Calculated properties

Calculations on Sr2Pt4Si3 (space group I-4m2) with r2SCAN yield a ΔH_f of -0.9 eV per atom.
With r2SCAN, we obtain for RhPd12Pt3 (space group P4/mmm) a ΔH_f of 0.0 eV per atom.
With r2SCAN, we obtain for Na3PaPu2S6 (space group C2/m) a ΔH_f of -1.9 eV per atom.
With r2SCAN, we obtain for high-temperature Ru2Ge3 a ΔH_f of -0.3 eV per atom.
With r2SCAN, we obtain for Sr2Ir2In3Sn (space group Cm) a ΔH_f of -0.6 eV per atom.
Calculations on Y(HSO4)3·H2O (space group P-1) with r2SCAN yield a ΔH_f of -1.6 eV per atom.
With r²SCAN+rVV10, we obtain for Cs2RbAg3P2 (space group R-3m) a ΔH_f of -0.4 eV per atom.
Calculations on La3Pd6Sn5 (space group Pmmn) with r2SCAN yield a ΔH_f of -0.9 eV per atom.
Calculations on Fe2Co4Ga2C (space group I4/mmm) with r2SCAN yield a ΔH_f of -0.1 eV per atom.
Calculations on BaGdAgS3 (space group Cmcm) with r²SCAN+rVV10 yield a ΔH_f of -1.9 eV per atom.
With r²SCAN+rVV10, we obtain for Mn5Te8 (space group P-3m1) a ΔH_f of -0.4 eV per atom.
With r2SCAN, we obtain for Nd2Ta2O7Cl2 (space group C2/m) a ΔH_f of -3.3 eV per atom.
Calculations on RbK2RuO4 (space group I-4) with r2SCAN yield a ΔH_f of -1.4 eV per atom.
With r²SCAN+rVV10, we obtain for SrCa2Te3 (space group P-3m1) a ΔH_f of -2.0 eV per atom.
With r2SCAN, we obtain for In16Sn12Bi (space group Cm) a ΔH_f of 0.1 eV per atom.
With r²SCAN+U, we obtain for FeSn2V3(PO4)6 (space group P1) a ΔH_f of -2.3 eV per atom.
Calculations on YAuO (space group P4/nmm) with r2SCAN yield a ΔH_f of -2.4 eV per atom.
With r2SCAN, we obtain for W2CrMn5B2 (space group P4/mbm) a ΔH_f of -0.1 eV per atom.
With r²SCAN+rVV10, we obtain for C4H12Cl2CuN20 (space group P4nc) a ΔH_f of -0.1 eV per atom.
Calculations on Cs5Eu2F13 (space group C2/m) with r2SCAN yield a ΔH_f of -3.1 eV per atom.
Calculations on TlMnFeS3 (space group P-1) with r2SCAN yield a ΔH_f of -0.7 eV per atom.
With r²SCAN+U, we obtain for K3USi2O8 (space group P-3m1) a ΔH_f of -2.9 eV per atom.
Calculations on SrPd2Al9 (space group I41/amd) with r2SCAN yield a ΔH_f of -0.4 eV per atom.
With r²SCAN+rVV10, we obtain for Mg3SnTe4 (space group P2/c) a ΔH_f of -0.8 eV per atom.
Calculations on C12H10Br2N2Zn (space group P-1) with r²SCAN+rVV10 yield a ΔH_f of -0.1 eV per atom.
Calculations on C11H12F2N4O3 (space group P21) with r²SCAN+rVV10 yield a ΔH_f of -0.4 eV per atom.
Calculations on Sr2RhPd3Ga4 (space group P-4m2) with r2SCAN yield a ΔH_f of -0.8 eV per atom.
Calculations on Sc4Ru3Si (space group P4/mmm) with r2SCAN yield a ΔH_f of -0.6 eV per atom.
With r2SCAN, we obtain for Mg4TaPt5 (space group P4/mmm) a ΔH_f of -0.9 eV per atom.
Calculations on MgAg4Ga2 (space group Fddd) with r2SCAN yield a ΔH_f of 0.0 eV per atom.
Calculations on TiGeSe6 (space group C2/m) with r²SCAN+rVV10 yield a ΔH_f of -0.5 eV per atom.
Calculations on Ba4SeS3 (space group Cmmm) with r²SCAN+rVV10 yield a ΔH_f of -2.4 eV per atom.